DFT results

Q: What does r2SCAN meta-GGA give for an In atom (neighbours O at 2.16, 2.19, 2.19 and 2.29 Å; H at 1.72 Å; nearest metal Ga at 2.93 Å; 1.72 Å from the defect) at an O vacancy holding one H (charge -1; as H on metal; the missing O was bonded to 3 In; nearest metals In at 1.6 Å, In at 1.9 Å, In at 2.1 Å, Zn at 3.0 Å and Zn at 3.3 Å) in low-density a-InGaZnO₄ (ρ = 4.75 g/cm³) (remark: such values missed their lab check, which had only other elements; a learned potential made the glass; it may ionize in a larger cell; metals trap two of the electrons, and in HSE06 such forms are almost never as stable as charge +1; the sign means little, as η is near 1)?
A: The quadrupole coupling constant C_Q of ¹¹⁵In is -418 MHz and the quadrupolar asymmetry parameter ηQ is 0.95.

Task: estimate the PBEsol on HSE06 geometries result for interstitial Fe in alpha-quartz SiO2 (P3221) (charge +1, spin 3/2, about C2 symmetry, nucleus: O with 2 Si at 1.61 to 1.63 Å, 2.95 Å from the atom with the most spin, mean of 2 alike).
Answer: ¹⁷O isotropic hyperfine coupling constant 1.45 MHz, ¹⁷O dipolar hyperfine coupling T (A∥ = a_iso + 2T) -0.46 MHz, ¹⁷O nuclear quadrupole coupling e²Qq/h -5.13 MHz and atomic spin population (Voronoi partitioning) 0.001 electrons

Task: estimate the binary-encounter-Bethe (BEB) theory on Hartree-Fock orbitals with an ωB97M-V threshold result for gaseous Si(nBu)Cl2 (name: butyldichlorosilicon) (remark: not checked against measurements).
Answer: total electron-impact ionization cross section at 10 eV 0.291 Å², total electron-impact ionization cross section at 12 eV 0.563 Å², total electron-impact ionization cross section at 15 eV 2.20 Å², total electron-impact ionization cross section at 20 eV 6.65 Å², total electron-impact ionization cross section at 30 eV 13.1 Å² and total electron-impact ionization cross section at 50 eV 18.4 Å²

Q: What does optB88-vdW//rev-vdW-DF2 give for cyclic C(C(CH)(CH₃))CHCHC(CH₂)CHCH adsorbed on Ru(10-11) (remark: the same calculation in rev-vdW-DF2 missed its lab check)?
A: The reaction energy of formation from gaseous CH₄ and gaseous H₂ is 6.60 eV.

Task: estimate the rev-vdW-DF2 result for CC(O)CHC(C)O(ads) on Rh(211).
Answer: shortest C–Rh bond length between adsorbate and surface 1.98 Å, shortest O–Rh bond length between adsorbate and surface 2.07 Å, length of the longest C-C bond within the adsorbed species 1.47 Å, d_C–O of the adsorbed species 1.31 Å and d_C–H of the adsorbed species 1.09 Å

Task: estimate the r²SCAN+rVV10 result for atomic O adsorbed on fluorinated bixbyite In2O3(111), with 3.4 bridging F per nm² (coverage 0.56 per nm²) (remark: a bond of the surface opens).
Answer: shortest bond from adsorbate O to surface In 2.12 Å and shortest interfacial O–O bond (adsorbate–surface) 1.50 Å

Q: What does PBE0-D3(BJ)//ωB97X-D3(BJ) give for dissociative electron capture by gaseous BClI to give BCl⁻ and atomic iodine (remark: not checked against measurements)?
A: The thermodynamic threshold (T = 0 K) is 2.11 eV.

Task: estimate the r2SCAN meta-GGA result for the (0001) MoP surface (P-6m2) (WC-type structure, 15.9 Å slab, with a stepped cut in a cell of 3.24 × 5.60 Å, for the Mo atom 1.54 Å below the outermost atom).
Answer: q_Bader 0.67 e and closest Mo-P contact 2.371 Å

Q: What does r²SCAN ΔSCF on r²SCAN+rVV10 geometries give for a C atom (in C14H17Ru; bonded to 3 H and C) of the adsorbed product of the step Ru(EtCp)2 → C14H17Ru* + H* (Ru(EtCp)2 dissociates at a C-H bond of an ethyl's CH3) on bare Ir(111) (coverage 0.98 per nm²) (remark: not checked against measurements; the product may have lower forms)?
A: The core-level C 1s binding-energy shift (relative to C bonded to 3 H and C in gaseous Ru(EtCp)2, after adding the adsorbate-free surface's work function) is -0.24 eV, the initial-state part of the C 1s shift (relative to C bonded to 3 H and C in gaseous Ru(EtCp)2, after adding the adsorbate-free surface's work function) is 1.36 eV and the final-state (screening) part of the C 1s shift (relative to C bonded to 3 H and C in gaseous Ru(EtCp)2, after adding the adsorbate-free surface's work function) is -1.60 eV.

Q: What does HSE06-D3(BJ)//r²SCAN+rVV10 give for (cyclopentadienyl)tris(dimethylamido)hafnium adsorbed on a full inhibitor layer of butyl(dimethylamino)dimethylsilane (bound by SiMe2(nBu)(NMe2) + H* → SiC6H15* + C2H7N; 2.5 per nm²) on amorphous HfO₂ with 6.7 OH/nm² (1.19 nm² cell) (remark: not checked against measurements; one patch of a glass that a learned potential made)?
A: The adsorption energy for molecular (undissociated) adsorption, negative if favorable is -0.82 eV.

Q: What does PBE0-D4//rev-vdW-DF2 give for solid Al(C12H28NSi2)2(Me) (C12H28NSi2 has SMILES CC(C)(C)C(=C[Si](C)(C)C)[N-][Si](C)(C)C) (molecular crystal, space group P21/c, 4 formula units per primitive cell) (remark: the same calculation in rev-vdW-DF2 missed its lab check on differences between like compounds)?
A: The static-lattice sublimation energy is 121.8 kJ/mol, the ΔH_subl at 298 K (est., static energy less 2RT) is 116.9 kJ/mol and the van der Waals (D4) contribution to the static-lattice sublimation energy is 148.9 kJ/mol.

Q: What does rev-vdW-DF2 on r²SCAN+rVV10 geometries give for single Sr atom on freestanding 1H-MoS₂ monolayer with an S divacancy formed by removing the top and bottom S atoms of one column (remark: the same calculation in r2SCAN+rVV10 missed its lab check)?
A: The Eb at the lowest-energy site, relative to the free atom (positive = bound) is 3.50 eV, the energy of the transition state for crossing the sheet, with the free atom as zero is 3.43 eV, the ΔE at the most stable site, relative to an adatom on the defect-free sheet is -2.32 eV and the energy difference between the penetration transition state and an adatom on the pristine sheet, positive if the transition state is higher is 4.61 eV.

Task: estimate the r2SCAN meta-GGA result for Zn-Zr co-doped wurtzite GaN with 8.33% Zn and 8.33% Zr on the cation sites (stress-free, one quasi-random Ga40Zn4Zr4N48 cell) (remark: the same calculation in HSE06 missed its lab check).
Answer: calculated bandgap energy (counting any defect levels) 2.06 eV

Task: estimate the ωB97M-V//ωB97X-D3(BJ) result for the gas-phase dissociation SiH3(nBu)⁺ → SiH2(nBu)⁺ + H (remark: not checked against measurements).
Answer: dissociation energy D_0 0.98 eV

Task: estimate the DD-PBE0 on HSE06 geometries result for Co in an interstitial position in Si-I (charge +1, spin 1, about Td symmetry, nucleus: Si with 4 Si at 2.35 to 2.36 Å, 4.73 Å from the atom with the most spin, mean of 4 alike).
Answer: atomic spin population (Voronoi partitioning) -0.001 electrons

Q: What does r²SCAN+rVV10 give for the reaction [CH3O3S]* + MoCl5 → Cl* + [CH3O3S]MoCl4* at a full inhibitor layer of methanesulfonic acid (bound by MeSO3H → CH3SO3* + ½ H2; 5.9 per nm²) on Mo(110) (clean surface) (1.54 nm² cell) (remark: not checked against measurements; from a constrained structure, not a true saddle; includes a rearrangement of the surface; the adsorbed precursor is ionized, so this holds only at about one per cell; the top may be a constrained point on the way into the layer)?
A: The activation energy from the adsorbed state is 1.01 eV.